Crystal & Symmetry & Functional & DOS at the Fermi level [per eV per atom] \\
\hline
Fe₂LaSrO₆ & R32, no. 155 & r2SCAN+U & 0.10 \\
CoSc₄Ge₈ & Pmm2, no. 25 & r2SCAN & 0.41 \\
GaSc₆P₂S₃ & C2/m, no. 12 & r2SCAN & 0.27 \\
Cu₂AgTeS & P2₁/m, no. 11 & r2SCAN & 0.49 \\
InNi₅La₁₂ & Immm, no. 71 & r2SCAN & 0.89 \\
Sc2MnAg & P4/mmm & r2SCAN & 0.88 \\
PtCaBaSi₃ & Fmmm, no. 69 & r2SCAN & 0.38 \\
Rh₄ScY₃ & P4/mmm, no. 123 & r2SCAN & 0.38 \\